crystal, system, method, remark, isotropic ¹⁷O hyperfine coupling a [MHz], axial ¹⁷O hyperfine coupling b (A∥ = a + 2b) [MHz], quadrupole coupling eQVzz/h of ¹⁷O [MHz], net spin on the atom (in its Voronoi cell) [electrons]
corundum (Al2O3), "pair made of a H interstitial and F replacing O, charge +1, spin 1/2, about C1 symmetry, nucleus: O with 4 Al at 1.87 to 1.97 Å and 1 H at 2.06 Å, 2.06 Å from the atom with the most spin", DD-PBE0 on HSE06 geometries, this charge is never the stable one, -36.3, -8.63, 2.25, 0.046